Calculated properties

Y₂CS [R3m] by r²SCAN => m_e* 0.33 m₀
CsCdBi [P4/nmm] by r2SCAN+rVV10 => R at λ = 450 nm 42 %, R at λ = 550 nm 49 %, R at λ = 633 nm 39 %, R at λ = 650 nm 38 %
KYPuCl6 [P-31c] by r2SCAN+rVV10 shifted to the HSE06 gap => theoretical absorption onset energy minus bandgap 0.06 eV, energy at which direct absorption first reaches 10 per micrometre 1.86 eV, α at 589 nm (direct transitions only) 22 per μm, ideal solar cell efficiency for a 0.5 μm thick absorber with direct absorption only 26.4 %
C₁₂H₈CuN₂O₄ [C2/c] by r2SCAN+rVV10 => nearest-neighbour H–C distance 1.08 Å, nearest-neighbour C–O distance 1.23 Å, nearest-neighbour N–C distance 1.33 Å, nearest-neighbour N–Cu distance 1.88 Å
Pt₅Al₂Ge [Pbam] by r²SCAN => cell volume per atom 14.8 Å³/atom
Ca₂AsP [P-6m2] by r2SCAN+rVV10 shifted to the HSE06 gap => long-wavelength limit of the optical refractive index n_∞ 2.91, high-frequency dielectric constant 8.49, refractive index at 589 nm 3.66, optical birefringence (λ → ∞) 0.687, optical anisotropy Δn (589 nm) 1.967, energy at which direct absorption first reaches 1 per micrometre 0.85 eV
C₆H₄HgN₄S₂ [C2/c] by r2SCAN+SOC => magnitude of the valence-band spin splitting 0.00 meV, valence-band spin-splitting strength α_v 0.00 eV Å, spin splitting of the conduction band 0.00 meV, conduction-band spin-splitting coefficient α 0.00 eV Å
C4H14Cl4N2Pd [P21/c] by r2SCAN+rVV10 => average Bader charge of N -1.13 e, average Bader charge of H 0.23 e, average Bader charge of Pd 0.69 e, average Bader charge of C 0.15 e, average Bader charge of Cl -0.57 e
SnIrS₃ [P2₁/m] by r2SCAN+rVV10 => interband imaginary permittivity ε″ at 0.5 eV 5.3, interband imaginary permittivity ε″ at 0.75 eV 6.0, interband imaginary permittivity ε″ at 1 eV 7.0, interband imaginary permittivity ε″ at 1.25 eV 10, interband imaginary permittivity ε″ at 1.5 eV 9.7, interband imaginary permittivity ε″ at 2 eV 15
ZrMn₆Si₆ [P6/mmm] by r²SCAN (remark: metallic, and in good metals electrons carry most of the heat) => B/G 1.32, speed of sound (longitudinal) 7.76 km s⁻¹, transverse sound velocity 4.77 km s⁻¹, average sound velocity 5.26 km s⁻¹, Debye temperature 666 K, minimum lattice thermal conductivity 1.7 W/m-K
Sr₂Mg₂Pt [C2/c] by r²SCAN => DOS(E_F) 0.62 per eV per atom
Y₄PdSeS₂ [P2/m] by r²SCAN => absorption cross section per unit volume of a small sphere in water from 400 to 700 nm 27 μm²/μm³, absorption cross section per unit volume of a small sphere in water from 700 to 1350 nm 11 μm²/μm³
Ag3Au3Al2 [P-62m] by r²SCAN => incompressibility 125 GPa
HfZrAs [Pnma] by r²SCAN => average interband dielectric loss factor ε″ over the 800–2500 nm band 29
PtCu5Zn4 [C2/m] by r²SCAN => average Bader charge of Pt -0.94 e, average Bader charge of Cu -0.04 e, average Bader charge of Zn 0.28 e
MgCd₄S₅ [I-4] by r2SCAN+rVV10 => average Bader charge of Mg 1.67 e, average Bader charge of Cd 0.93 e, average Bader charge of S -1.08 e